Computed values

diamond cubic Si (Fd-3m), Ga on Si's site next to Se on Si's site, in its lowest form at each charge by r2SCAN → relaxation volume for q = +1, E_F at the VBM 8.0 Å3, ΔV_rel (q = +1, E_F = E_C) 5.2 Å3, change in formation energy per unit tensile biaxial strain in the (001) plane for charge state +1 with the Fermi level at the valence band maximum -61 meV/%, first derivative of the defect formation energy with respect to tensile strain, [110] uniaxial stress, q = +1, Fermi level pinned at the top of the valence band -29 meV/%
GaN, lithium replacing gallium complexed with an interstitial lithium atom, in its lowest form at each charge by HSE06 (remark: not checked against measurements) → relaxation volume for q = -1, E_F at the VBM 3.9 Å3, ΔV_rel (q = -1, E_F = E_C) -2.2 Å3, change in formation energy per unit tensile biaxial strain in the (001) plane for charge state -1 with the Fermi level at the valence band maximum -81 meV/%, strain derivative of the defect formation energy for uniaxial stress along [100] (tensile strain positive), charge state -1, E_F at the VBM, minimum over defect orientations -37 meV/%, formation energy change per unit tensile strain under [100] uniaxial stress, highest value over orientations, q = -1, E_F at the valence band maximum -8 meV/%